DFT results

formula  space group  case  theory  remark  binding energy to the dislocation (positive if they attract, charge +1) [eV]  binding energy to the dislocation (positive if they attract, charge 0) [eV]  binding energy to the dislocation (positive if they attract, charge -1) [eV]
Si  Fd-3m, no. 227  90° Shockley partial dislocation with an Au interstitial, Burgers vector 1/6⟨112⟩, line along ⟨110⟩, glide plane (111), core structure: glide set, with the double-period reconstruction, one defect per 15.4 Å of line  DFT-r2SCAN  this method missed its lab check  1.45  1.53  1.69